First-principles data

crystal, space group, case, method, remark, result
C2HfN3Ti4, R3m, "neutral Ti monovacancy (V(Ti)) (site 4 of 4), relative to the pure elements, supercell of 40 atoms", HSE06, doubtful: it includes the strain energy of another functional's geometry, ΔE_f 6.4 eV
AsO6PbPt, P312, "neutral O monovacancy (V(O)), supercell of 27 atoms", HSEsol, "doubtful: a missing or small moment may come from starting with too little spin, or none", density of electronic states g(E) within roughly 0.4 eV on either side of the Fermi level 0.181 states/eV per atom
H2Sr2Te, I4/mmm, -, r²SCAN+D3(BJ)-ATM+SOC, doubtful, electron effective mass m* 0.41 mₑ
MoV8, I4/mmm, "(100) surface, 8.9 Å thick", r²SCAN+SOC, doubtful: it includes the strain energy of another functional's geometry, surface energy 2.7 J/m²
Ba6Pt2Au, P-31m, -, r²SCAN+D3(BJ), -, density of electronic states g(E) within roughly 0.4 eV on either side of the Fermi level 0.668 states/eV per atom
Co6Ti7, R-3m, -, r2SCAN, -, lattice parameter a 4.910 angstrom; lattice constant c 24.60 angstrom; density ρ 6.682 g cm⁻³; mean nearest-neighbour distance 2.476 angstrom; minimum nearest-neighbour distance 2.395 angstrom
NbTe8Zr3, R-3m, "Ta-for-Nb substitution (Ta(Nb)), on 1 of 4 sublattice sites", rVV10, -, density of electronic states g(E) within roughly 0.4 eV on either side of the Fermi level 0.489 states/eV per atom
Al6As5P, Cm, "(010) surface, 18.0 Å thick", r²SCAN+D3(BJ), doubtful: it includes the strain energy of another functional's geometry, surface energy 1.0 J/m²
SnY6Zn5, Immm, -, r²SCAN+D3(BJ), -, ΔE_f -0.5 eV per atom
SnSi4, I-4m2, -, PBEsol, -, theoretical E_LUMO − E_HOMO 0.100 eV
Hf3N4Ta, Pmm2, "Zr-for-Hf substitution (Zr(Hf)) (site 2 of 3), on 1 of 12 sublattice sites", MS-B86bl, -, density of electronic states g(E) within roughly 0.4 eV on either side of the Fermi level 0.311 states/eV per atom
BCl2CsO3Zn2, R32, "neutral Cs monovacancy (V(Cs)), supercell of 36 atoms", r²SCAN+rVV10, -, theoretical largest spacing between adjacent energy levels near the Fermi level 4.516 eV; theoretical E_LUMO − E_HOMO 0.000 eV
Co3Si2Zr, C2/m, "neutral Si monovacancy (V(Si)) (7-fold site), supercell of 36 atoms", PBEsol, -, density of electronic states g(E) within roughly 0.4 eV on either side of the Fermi level 0.822 states/eV per atom; spin polarisation of the electronic states near the Fermi level -4.60 %; total spin moment per cell 1.714 μ_B; maximum spin magnetic moment on a single atom 0.687 μ_B
MoNb6, C2/m, "(100) surface, 10.2 Å thick", LDA, -, WF 3.7 eV
AgIn4, I4/mmm, -, PBEsol, -, theoretical band gap 0.0 eV
CaLa2Ag6, P6/mmm, "(10-10) surface, 21.4 Å film", r2SCAN, -, mean nearest-neighbour distance 2.924 angstrom; slab thickness d between the centres of the outermost atoms 19.20 angstrom; minimum nearest-neighbour distance 2.734 angstrom